According to r2SCAN+rVV10, from the Fermi surface, NaBa<sub>3</sub>Ir<sub>4</sub> (P6<sub>3</sub>/mmc, No. 194) has a mean plasma frequency of 5.50 eV. According to r2SCAN, from the optical spectrum, LiSrBi<sub>2</sub>I (P4/nmm, No. 129) has a Drude plasma frequency of 6.05 eV. At the r2SCAN+rVV10 level, CaCd<sub>2</sub>Sb<sub>2</sub> (P-3m1, No. 164) shows a lowest optical phonon frequency at Γ of 49 cm-1, a maximum phonon frequency ω<sub>max</sub> at Γ (with NAC) of 194 cm-1 and an average frequency of the IR-active modes of 136 cm-1. At the HSE06+D3 level, CuSi<sub>2</sub>I<sub>3</sub> (P-3m1, No. 164) shows an atomic volume of 28.3 A^3/atom. At the r2SCAN level, Li3WO3N (R3m) shows an atomic volume of 11.4 A^3/atom. According to r2SCAN, La<sub>2</sub>BiO<sub>4</sub>Cl (P4mm, No. 99) has an atomic volume of 18.7 A^3/atom. At the r2SCAN+D4 level, tetragonal Ag<sub>2</sub>HgI<sub>4</sub> shows an electron effective mass of 0.29 mₑ. At the a learned potential, harmonic, on a structure that the potential relaxed and DFT didn't level, Co<sub>2</sub>NiBe<sub>2</sub>Si (Cmcm, No. 63) (element: Ni) shows a lowest Γ-point optical phonon frequency from a machine-learned potential (negative if imaginary) of 177 cm-1, a maximum phonon frequency at Γ from a machine-learned interatomic potential (no NAC) of 494 cm-1, a lowest cell-doubling zone-boundary phonon frequency (MLIP, imaginary modes shown as negative) of 104 cm-1, a MLIP minimum phonon frequency ω<sub>min</sub> (negative if imaginary, otherwise 0) of 0 cm-1, a MLIP maximum phonon frequency of 514 cm-1 and a MLIP-predicted mean phonon wavenumber of 327 cm-1.